First-principles data

## bare C54-TiSi2(001), surface Ti atom (bonded to 8 Si, and to Cl of the adsorbate; level with the adsorbate-free surface's top heavy atom; one of 2 alike) beside reacted SiMe2Cl2 (split into C2H6ClSi (on Si and Ti) and Cl (on Ti)), coverage 0.64 per nm²
r2SCAN ΔSCF on r2SCAN+rVV10 geometries results
remark: its lab check passed, but had no case like this; the thin slab distorts; the surface is metastable, as it has a lower form; its calibration, in a metal, may not carry over; other products may be lower
Ti 2p3/2 core-level binding energy relative to EF (calibrated against one experimental peak): 453.98 eV

## clean rutile-TiO2(110) slab, surface Ti atom (bonded to 5 O, and to N of the adsorbate; 0.9 Å below the adsorbate-free surface's top heavy atom) beside reacted Hf(NMe2)4 (split into C6H18HfN3 (on O and Ti) and C2H6N (on Ti)), coverage = 0.87/nm2
r2SCAN ΔSCF on r2SCAN+rVV10 geometries results
remark: its lab check passed, but had no case like this; its calibration, in a metal, may not carry over; other products may be lower; less sure, as electrons probably drifted into a level that the hole pulls down; less sure for a transition metal in a compound
Ti 2p3/2 BE (vs. E_vac of the adsorbate-free surface, one-point calibration to experiment): 463.37 eV